AuGaS2 (space group I-42d) by SCAN0 => calculated E$_{gap}$ 1.80 eV
MnCu$_{5}$As (space group P4/mmm) by SCAN+rVV10 => calculated E$_{gap}$ 0.00 eV